- interstitial Na near the interface of SiO2 on Si3N4, 4.4 Å into the amorphous Si3N4 from interface 2, bonded to 4 N at charge +1, bonded to 4 N at charge -1: TASK (remark: one site in one model; the same calculation in HSE06 missed its lab check) transition level above valence band of amorphous Si3N4 (+1/-1) 1.78 eV